Compound & Case & Method & Remark & Intensity-weighted mean harmonic frequency [cm^-1] \\
\hline
hydroxylated α-cristobalite SiO2(101) (single silanols, 4.9 OH/nm²) & band of the Si-O stretch of OH bonded to Si (mixed with the motion of the slab's own bonds; bend of OH bonded to Si; the higher in wavenumber of 2 such; 6 modes per cell) at the reacting site before the step O-MoOCl3* + H2O → O-MoOCl2(OH)* + HCl (earlier: MoOCl4 binds at O-H and loses Cl as HCl), 1.6 nm² supercell & DFT (PBEsol) & such values missed their lab check in r2SCAN+rVV10 & 957 \\